crystal; space group; system; theory; remark; result; experiment
TiNbN2; I41/amd; -; PET-MAD-S 1.6 (machine-learned potential); -; ΔH_f -1.57 eV per atom; -
GaZnPtBa(11-20); R3m; 6.6 Å thick; PBEsol; -; electronic DOS in a window of about ±0.2 eV centered on the Fermi energy 0.510 states/eV per atom; -
AlCr₂; -; (110)-cut slab, roughly 8 angstroms thick; LDA; -; E_vac − E_F 4.94 eV; -
Al₂W₃Ta₃; R32; Si_Al center, 25% Si substitution; AM05; doubtful; electronic DOS in a window of about ±0.4 eV centered on the Fermi energy 0.603 states/eV per atom; -
InGa2PAs2; Imm2; (100) surface, 6.1 Å film; r²SCAN; -; valence band maximum below the vacuum level 5.37 eV; -
NbTiSi₄; Amm2; -; PET-MAD-S 1.6 (machine-learned potential); without LO-TO splitting; top zone-centre optical mode 459 cm⁻¹; -
Ge7Si3; R3m; neutral Ge-on-Si antisite (site 2 of 3), 30-atom cell, Si-rich; PBE; -; defect formation energy -0.10 eV; -
PbCdO₂; P2₁/m; -; PBEsol; -; ΔH_f -0.94 eV per atom; -
rutile-type SiO₂(1 1 0); -; 5.9 Å thick; HSE06@PBE; -; CBM depth below vacuum 3.22 eV; SiO2 (amorphous): electron affinity = 0.9 eV (298 K)
SnSi5; P3m1; neutral Sn vacancy, 24-atom cell, Sn-rich; PET-OMat-S (machine-learned potential); -; defect formation energy 2.21 eV; -
zinc-blende CdSe; F-43m; (110) surface, 10.8 Å film; PET-OMat-S (machine-learned potential); -; specific surface energy 0.27 J/m²; -
Ti3NbC4; Pm-3m; -; PBEsol; doubtful; formation energy referenced to the Fm-3m phases of TiC and NbC -29.22 meV/atom; -
Cd₂AsI; P3m1; -; PBE+D3(BJ); doubtful; "Hill shear modulus 5.26 GPa; VRH-averaged elastic modulus E 14.84 GPa; elastic modulus C11 51.03 GPa; elastic modulus C12 42.42 GPa; elastic modulus C13 10.14 GPa; elastic modulus C33 36.77 GPa"; -
rock salt InTe(0 0 1); -; 9.4 Å thick; PW91; doubtful: it includes the strain energy of another functional's geometry; specific surface energy 0.19 J/m²; -
Al₅Ni₄Co(1 1 0); P4/m; 18.3 Å thick; PBE; -; specific surface energy 2.07 J/m²; -
WSiC2; R3m; -; PBE; -; ΔH_f 0.29 eV per atom; -